Crystal; System; Functional; Remark; Phonon thermal conductivity at 300 K with mean free paths limited to 20 nm by boundary scattering [W/mK]; Phonon thermal conductivity at 300 K with mean free paths limited to 100 nm by boundary scattering [W/mK]; Phonon thermal conductivity at 300 K with mean free paths limited to 1000 nm by boundary scattering [W/mK]
beta-CSi; substitutional Nb on the C site, q = +1, Nb relaxed off-site, no electron–phonon scattering, defect density 1e20 cm⁻³; HSE06 (partly with r2SCAN force constants) + T-matrix and Boltzmann transport; "the same calculation in r2SCAN missed its lab check on dopants that give free carriers; the defect's scattering is probably a little low; may not be converged in the phonon mesh; from a small supercell, whose images affect the defect strongly"; 26.1; 48.7; 71.9